According to r²SCAN, TaNiSi [Pnma] has a resistivity times mean free path along worst axis of 27.3 ×10⁻¹⁶ Ω m².